[DFT (PBEsol)] ordered PtNiSi₀.₅Ge₁.₅ [Pm]: density of electronic states g(E) within roughly 0.2 eV on either side of the Fermi level = 0.338 states/eV per atom
[r2SCAN meta-GGA] MgAuGa [P-62m], -1% biaxial strain in the (11-20) plane: density of electronic states g(E) within roughly 0.2 eV on either side of the Fermi level = 0.270 states/eV per atom, energy relative to the unstrained structure = 1.595 meV per atom, average in-plane stress (tensile positive) = -1.333 GPa
[BLYP] Nb₂O₅ [Pmmn]: effective mass of electrons = 0.66 m_0; vs measured: Nb2O5 (phase not stated): electron mass = 3 m_e (density-of-states)
[DFT (PBEsol)] AuNiPdSn [P3m1], -3% biaxial strain in the (11-20) plane: cell parameter a = 3.950 Å, c = 4.978 Å, volumetric mass density = 11.46 g/cm^3, mean nearest-neighbour (NN) spacing = 2.481 Å, min. Au–1NN distance = 2.462 Å, maximum first-shell Au–neighbour separation r_max = 2.832 Å
[DFT (PBEsol)] SrCdAsCl [Pmm2]: lowest zone-centre optic mode frequency (negative when imaginary) = 16.01 1/cm
[PET-OMat-S (machine-learned potential)] HfWN₂ [P6̄m2] (remark: without LO-TO splitting): top zone-centre optical mode = 546 1/cm
[PET-OMAD-S (machine-learned potential)] Sn₂CGe [P4̄m2]: shear modulus (VRH average) = 31.13 GPa, VRH Young's modulus = 82.58 GPa, C11 = 118.2 GPa, C12 = 50.74 GPa, C13 = 66.51 GPa, C33 = 109.5 GPa
[GFN1-xTB (tight binding)] Al₃PAs₂ [P3m1], on the lattice of Ga3PAs2: bulk elastic modulus = 42 GPa
[r2SCAN meta-GGA] Zr2Zn [I4/mmm]: density of electronic states g(E) within roughly 0.2 eV on either side of the Fermi level = 0.922 states/eV per atom, ⟨vF⟩ = 3.387 10⁵ m/s
[PET-MAD-S 1.6 (machine-learned potential)] tetragonal perovskite SrTaNO₂, +1.2% biaxial strain in the (001) plane: energy relative to the unstrained structure = 3.918 meV per atom, average in-plane stress (tensile positive) = 3.961 GPa
[DFT (PBEsol)] LiAlS₂ [P3m1]: theoretical Eg = 1.51 eV
[DFT (PBE)] CdSe [Fm3̄m] (remark: without LO-TO splitting): top zone-centre optical mode = 81 1/cm; vs measured: CdSe (wurtzite, P63mc): zone-centre TO phonon = 172 cm⁻¹ (single crystal, E1)